Calculated properties

Q: What does B3LYP-D4/C-PCM give for the first transition state in the aqueous cleavage of the Si-Si bond of SiH(SiH3)(OH)-SiH3 (a cluster model of silicon) by F⁻ with NH4⁺ (3 further explicit waters, etchant at 1 mol/L, its parts already together, associative path; at this point: Si-F forms)?
A: The internuclear distance of the scissile Si–Si bond to the leaving group is 2.349 Å, the imaginary-mode frequency νi (magnitude) is 58 cm⁻¹, the Si···F distance for the bond being formed is 2.097 Å and the angle between the forming bond and the leaving-group bond is 81 deg.

Q: What does r2SCAN+rVV10 give for the reaction Ta-N + H2 → Ta-H + H-N of one molecule with one Ta-N bond in amorphous Ta3N5 (at one 2.15 Å bond picked as typical, with the attacked Ta bonded to 6 N, and the leaving N to 4 Ta at angles of 77°, 103° and 163° to the bond) (remark: barely checked against measurements; a learned potential made the glass; other bonds change too; probably about 0.2 eV too low, to judge by coupled cluster on molecules; the search is unsure in glasses with a metal; the attacked bond doesn't fully break)?
A: The activation energy Ea from the lowest-energy pre-reaction state at the bond is 0.15 eV.